Calculated properties

r2SCAN+rVV10 gives RuNb2O7 (P21212, #18) a crystallographic density D_x of 5.81 g cm⁻³, an energy relative to the most stable decomposition products of 34 meV atom⁻¹, a cohesive energy (E_coh) of 6.41 eV atom⁻¹ and a N(E_F) of 0.15 per eV per atom. r2SCAN+rVV10 predicts that Pb3Se4 (C2) has a crystallographic density D_x of 7.66 g cm⁻³, an energy relative to the most stable decomposition products of 46 meV atom⁻¹ and a cohesive energy (E_coh) of 3.40 eV atom⁻¹. r2SCAN+rVV10 predicts that NbSeF2 (P-1) has a crystallographic density D_x of 4.54 g cm⁻³, an energy relative to the most stable decomposition products of 34 meV atom⁻¹, a cohesive energy (E_coh) of 5.21 eV atom⁻¹ and a N(E_F) of 0.17 per eV per atom. DFT (r2SCAN) predicts that LaNi3Sb2O12 (P-3) has a crystallographic density D_x of 6.09 g cm⁻³, an energy relative to the most stable decomposition products of 71 meV atom⁻¹, a cohesive energy (E_coh) of 4.72 eV atom⁻¹ and a N(E_F) of 0.28 per eV per atom. r2SCAN+rVV10 predicts that NiPtS2 (P42/m, #84) has a crystallographic density D_x of 8.41 g cm⁻³, an energy relative to the most stable decomposition products of 23 meV atom⁻¹ and a cohesive energy (E_coh) of 4.79 eV atom⁻¹. r2SCAN+rVV10 gives YTe2 (P4/nmm) a crystallographic density D_x of 6.59 g cm⁻³, a cohesive energy (E_coh) of 4.49 eV atom⁻¹ and a N(E_F) of 0.163 per eV per atom. DFT (r2SCAN) predicts that Ba3Ca2(BO3)3Cl (C2221, #20) has a crystallographic density D_x of 4.19 g cm⁻³, an energy relative to the most stable decomposition products of 37 meV atom⁻¹ and a cohesive energy (E_coh) of 6.15 eV atom⁻¹. DFT (r2SCAN) gives AcMnN2 (I-42d) a crystallographic density D_x of 8.60 g cm⁻³, an energy relative to the most stable decomposition products of 238 meV atom⁻¹, a cohesive energy (E_coh) of 4.89 eV atom⁻¹ and a N(E_F) of 0.09 per eV per atom. DFT (r2SCAN) gives YFeOs (Imma) a crystallographic density D_x of 10.67 g cm⁻³, a cohesive energy (E_coh) of 5.87 eV atom⁻¹ and a N(E_F) of 0.50 per eV per atom. DFT (r2SCAN) gives ScHfPt6 (P4/mmm, #123) a crystallographic density D_x of 18.19 g cm⁻³, an energy relative to the most stable decomposition products of -4 meV atom⁻¹, a cohesive energy (E_coh) of 6.71 eV atom⁻¹ and a N(E_F) of 0.43 per eV per atom. r2SCAN+rVV10 predicts that Eu(SH)Br (P63mc) has a crystallographic density D_x of 4.26 g cm⁻³, an energy relative to the most stable decomposition products of 76 meV atom⁻¹ and a cohesive energy (E_coh) of 3.82 eV atom⁻¹. DFT (r2SCAN) predicts that La2O3 (I-43d) has a crystallographic density D_x of 6.80 g cm⁻³ and a cohesive energy (E_coh) of 6.61 eV atom⁻¹. As measured, La2O3 (P-3m1) has a density of 6.51 g/cm³ (approximate) and a cohesive energy of 6.98 eV per atom (atomization enthalpy at 298 K, from measured heats, thermochemical cycle).